{"compound": "amorphous InGaZnO4 of low density (5.24 g/cm³)", "system": "O atom (bonded to 2 In and 1 Ga; 2.80 Å from the defect) at interstitial H (charge -1; as H on metal; nearest metals In at 1.9 Å, In at 2.1 Å, Ga at 3.1 Å, Zn at 3.3 Å and Zn at 3.5 Å)", "method": "LAK on r2SCAN geometries", "remark": "such values missed their lab check; a learned potential made the glass; usually not the lowest form at this charge", "C_Q(¹⁷O) [MHz]": 4.83}